## YAgSe₂ (space group P3m1)
r2SCAN+rVV10 shifted to the HSE06 gap results
refractive index at 589 nm (across c): 2.87
refractive index at 589 nm (along c): 2.86